Simulation summary

PbIn3Au6 (P-3m1, #164); r²SCAN+rVV10; ρ_calc: 13.32 g cm⁻³; energy relative to competing phases: 40 meV/atom; cohesion energy: 3.54 eV atom⁻¹; total DOS at the Fermi energy: 0.33 per eV per atom
ferroelectric KH2PO4; r2SCAN; ρ_calc: 2.34 g cm⁻³; energy relative to competing phases: -23 meV/atom; cohesion energy: 4.48 eV atom⁻¹ [observed: KH2PO4 (phase not stated): density = 2.338 g/cm³ (tetragonal)]